First-principles data

| Formula | Symmetry | System | Method | Remark | Result |
|---|---|---|---|---|---|
| cubic BAs | F-43m | Sc atom occupying a B lattice site (Sc_{B}), Δμi = 0 for all elements, relative to the elemental phases | rev-vdW-DF2 with HSE06 band edges | not converged with the cell's size; not checked against measurements | formation energy with Fermi level in mid gap 2.49 eV; most stable charge with Fermi level in mid gap 0.00 e |
| zircon-type ZrSiO4 | - | Ru atom occupying a Zr lattice site (Ru_{Zr}), Δμi = 0 for all elements, relative to the elemental phases | r²SCAN with HSE06 band edges | not checked against measurements | formation energy with Fermi level in mid gap 10.67 eV; most stable charge with Fermi level in mid gap -1 e |
| alpha-GeSe | Pnma | Be atom occupying a Ge lattice site (Be_{Ge}), Δμi = 0 for all elements, relative to the elemental phases | rev-vdW-DF2 with HSE06 band edges | not checked against measurements | formation energy with Fermi level in mid gap -0.28 eV; most stable charge with Fermi level in mid gap 0.00 e |
| 2H-MoSe2 | P6_3/mmc | Co atom occupying a Mo lattice site (Co_{Mo}), Δμi = 0 for all elements, relative to the elemental phases | rev-vdW-DF2 with HSE06 band edges | not checked against measurements | formation energy with Fermi level in mid gap 3.19 eV; most stable charge with Fermi level in mid gap 0.00 e |
| MgZn3Se4 | P-43m | interstitial Au, an ordered alloy, with the pure elements as reservoirs | HSE06 | a lower state may be missing; not checked against measurements | formation energy with Fermi level in mid gap 1.84 eV; most stable charge with Fermi level in mid gap 1 e; formation energy with Fermi level at valence band top (charge +1) 0.52 eV; formation energy with Fermi level at valence band top (charge -1) 5.55 eV |
| Si2CN4 | Aea2 | Sc atom occupying a Si lattice site (Sc_{Si}), Δμi = 0 for all elements, relative to the elemental phases | rev-vdW-DF2 with HSE06 band edges | not converged with the cell's size; not checked against measurements | formation energy with Fermi level in mid gap -0.51 eV; most stable charge with Fermi level in mid gap -1 e |
| Bi3SbTe6 | R-3m | interstitial Ag atom (Ag_{i}), chemically ordered alloy, elemental reservoirs (Δμi = 0 for all species) | HSE06 | a lower state may be missing; not checked against measurements | formation energy with Fermi level in mid gap 0.22 eV; most stable charge with Fermi level in mid gap 1 e; formation energy with Fermi level at valence band top (charge +1) -0.14 eV |
| HfZrO4 | P2_1 | interstitial Li atom (Li_{i}), chemically ordered alloy, elemental reservoirs (Δμi = 0 for all species) | rev-vdW-DF2 with HSE06 band edges | a lower state may be missing; not checked against measurements | formation energy with Fermi level in mid gap -0.45 eV; most stable charge with Fermi level in mid gap 1 e |
| monoclinic As2Se3 | P21/c | Sr on As's site, on the 4e site with 3 Se neighbours at a mean 2.42 Å, with the pure elements as reservoirs | r²SCAN+rVV10 with HSE06 band edges | not checked against measurements | formation energy with Fermi level in mid gap -3.24 eV; most stable charge with Fermi level in mid gap -1 e |
| galena (PbS) | Fm-3m | C atom occupying a S lattice site (C_{S}), Δμi = 0 for all elements, relative to the elemental phases | r²SCAN+rVV10 with HSE06 band edges | not checked against measurements | formation energy with Fermi level in mid gap 5.33 eV; most stable charge with Fermi level in mid gap -2 e |
| WO3 | P21/c | interstitial F, with the pure elements as reservoirs | HSE06 | a lower state may be missing; the guest may have taken a host atom's site; not checked against measurements | formation energy with Fermi level in mid gap -0.23 eV |
| GaAl7N8 | Cm | Pd atom occupying an Al lattice site (Pd_{Al}), ordered compound, not a random alloy, Wyckoff site 2a, 4 × N at d_avg = 1.90 Å, Δμi = 0 for every element i (relative to the pure element) | rev-vdW-DF2 with HSE06 band edges | not checked against measurements | formation energy with Fermi level in mid gap 7.32 eV; most stable charge with Fermi level in mid gap -1 e |